Calculated properties

Within GGA-PBEsol, Hf₅Al₂C₃ (space group R3̄m) is found to have a magnetic moment of 0.00 μB per atom.